Calculated properties

We ran SevenNet-l3i5 (machine-learned potential) on Sr2PbHfO6 (space group Fm-3m) and found that its G_VRH is 66.50 GPa, its VRH Young's modulus is 170.9 GPa, its C11 is 238.6 GPa, its C12 is 79.07 GPa, its C44 is 58.89 GPa and its isotropic Poisson ratio (VRH) is 0.285.
We ran PBEsol on KMgSb (space group P4/nmm) (in the KMgBi lattice) and found that its G_VRH is 13.69 GPa, its VRH Young's modulus is 32.71 GPa, its C11 is 47.97 GPa, its C12 is 3.63 GPa and its C13 is 9.26 GPa.
When InAlO3 (space group P63/mmc) (in the InGaO3 lattice) is calculated with PBE, the G_VRH is 78.41 GPa, the VRH Young's modulus is 197.2 GPa, the C11 is 223.8 GPa, the C12 is 88.42 GPa and the C13 is 91.31 GPa.
We ran PET-OMat-S (machine-learned potential) on Pb5S2Se2Te (space group R-3m) and found that its G_VRH is 23.47 GPa, its VRH Young's modulus is 60.07 GPa, its C11 is 75.04 GPa, its C12 is 26.36 GPa, its C13 is 35.73 GPa and its C33 is 63.79 GPa.